DFT results

Within GGA-PBE, rock-salt TaC (space group No. 225) (P = 15 GPa) (remark: without LO-TO splitting) is found to have a highest zone-center phonon frequency of 592 cm-1.